r²SCAN+rVV10 gives Cs3KHgSe3 (#159) a formation energy of -1.12 eV/atom.
DFT (r2SCAN) gives tetragonal BaO2 (I4/mmm) (no spin) a formation energy of -2.09 eV/atom. Experiment gives BaO2 (I4/mmm) a formation enthalpy of -635.93 kJ/mol, or -2.197 eV/atom (298 K).
DFT (PBE) gives SmRu (#62) a formation energy of -0.15 eV/atom.
DFT (r2SCAN) predicts that La2Co15Al2 (R-3m) has a formation energy of -0.06 eV/atom.
DFT (PBE) predicts that BOI (#176) has a formation energy of -1.33 eV/atom.
DFT (r2SCAN) gives Ti2Co2Si (#71) a formation energy of -0.46 eV/atom.
DFT (r2SCAN) gives Sb6O13 (#44) a formation energy of -1.41 eV/atom. When Sb6O13 (Fd-3m) is measured, the formation enthalpy is -2805.8 kJ/mol (298 K).
DFT (r2SCAN) predicts that CeSi (#123) has a formation energy of -0.51 eV/atom.
DFT (r2SCAN) gives SrAc2S4 (#122) a formation energy of -2.53 eV/atom.
DFT (r2SCAN) gives LiAl3P2S2 (#115) a formation energy of -1.09 eV/atom.
r²SCAN+rVV10 predicts that suredaite (PbSnS3) has a formation energy of -0.56 eV/atom.
DFT (r2SCAN) predicts that Mn3GaN (#221) has a formation energy of -0.41 eV/atom.
DFT (r2SCAN) predicts that ZrCrB4 (#191) has a formation energy of -0.67 eV/atom.
r²SCAN+rVV10 predicts that Ca2H3Br (#164) has a formation energy of -1.11 eV/atom.
r²SCAN+D4 predicts that TaAsF8 (#1) has a formation energy of -2.98 eV/atom.
r²SCAN+U predicts that NaSrFeIrO6 (#4) has a formation energy of -1.77 eV/atom.